Calculated properties

When CaScIn$_{6}$ (P4/mmm) is calculated with PET-OMat-S (machine-learned potential), the minimum optical phonon frequency ω$_{min}$ at the Γ point (imaginary modes negative) is 59.36 cm⁻¹.
When Na$_{3}$GaI$_{4}$ (I4/mmm) is calculated with PET-OMat-S (machine-learned potential), the minimum optical phonon frequency ω$_{min}$ at the Γ point (imaginary modes negative) is 33.75 cm⁻¹.
We ran r2SCAN on Ba$_{2}$BiPO$_{6}$ (Fm$\bar{3}$m) and found that its minimum optical phonon frequency ω$_{min}$ at the Γ point (imaginary modes negative) is 108.8 cm⁻¹.
When Ni$_{6}$AgCu (C2/m) is calculated with EAM (force field), the minimum optical phonon frequency ω$_{min}$ at the Γ point (imaginary modes negative) is 98.46 cm⁻¹.
We ran SevenNet-0 (machine-learned potential) on Sc$_{5}$Fe$_{4}$Cu (P4/mmm) and found that its minimum optical phonon frequency ω$_{min}$ at the Γ point (imaginary modes negative) is -32.48 cm⁻¹.
We ran PET-OMat-S (machine-learned potential) on Fe6AlSi (P-6m2) and found that its minimum optical phonon frequency ω$_{min}$ at the Γ point (imaginary modes negative) is 131.4 cm⁻¹.
We ran HISS on TiV$_{2}$Cr (Fm$\bar{3}$m) and found that its minimum optical phonon frequency ω$_{min}$ at the Γ point (imaginary modes negative) is 121.5 cm⁻¹.
When YSeO$_{3}$F (P$\bar{1}$) is calculated with SevenNet-l3i5+D3(BJ) (machine-learned potential), the minimum optical phonon frequency ω$_{min}$ at the Γ point (imaginary modes negative) is 46.97 cm⁻¹.
When Sc2SiS (R-3m) is calculated with SevenNet-l3i5 (machine-learned potential), the minimum optical phonon frequency ω$_{min}$ at the Γ point (imaginary modes negative) is 164.3 cm⁻¹.
When BaSrLi2S2F2 (P4mm) is calculated with vdW-DF2, the minimum optical phonon frequency ω$_{min}$ at the Γ point (imaginary modes negative) is 85.01 cm⁻¹.
When In$_{5}$P$_{2}$Sb$_{3}$ (Imm2) is calculated with PET-OMAD-S (machine-learned potential), the minimum optical phonon frequency ω$_{min}$ at the Γ point (imaginary modes negative) is 35.13 cm⁻¹.
We ran PET-MAD-S 1.6 (machine-learned potential) on In$_{8}$Al$_{2}$N$_{8}$BiSb (Pm) and found that its minimum optical phonon frequency ω$_{min}$ at the Γ point (imaginary modes negative) is 31.89 cm⁻¹.
We ran r2SCAN on EuCa2Sn4 (Immm) and found that its minimum optical phonon frequency ω$_{min}$ at the Γ point (imaginary modes negative) is 30.98 cm⁻¹.
When Ca$_{3}$Lu$_{3}$As$_{2}$PS$_{3}$ (Cm) is calculated with PET-MAD-S 1.6 (machine-learned potential), the minimum optical phonon frequency ω$_{min}$ at the Γ point (imaginary modes negative) is 89.38 cm⁻¹.
When CsNa$_{4}$Cl$_{5}$ (Immm) is calculated with PET-OMAD-S+D3(BJ) (machine-learned potential), the minimum optical phonon frequency ω$_{min}$ at the Γ point (imaginary modes negative) is -56.18 cm⁻¹.
When MoCo2 (I41/amd) is calculated with PET-OMat-S (machine-learned potential), the minimum optical phonon frequency ω$_{min}$ at the Γ point (imaginary modes negative) is 99.25 cm⁻¹.